{"formula": "ordered In₀.₅Ga₀.₅Se", "sg": "Cm", "case": "2D sheet, 1 ML", "xc": "DFT (r2SCAN)", "directionally averaged hole effective mass (harmonic mean) [m0]": 3.748}
{"formula": "GeSb₂Se₄", "sg": "R3m", "case": "neutral Sb_Ge defect, 28-site supercell", "xc": "rev-vdW-DF2", "calculated largest gap near E_F [eV]": 0.292, "calculated highest occupied to lowest unoccupied eigenvalue gap [eV]": 0.000}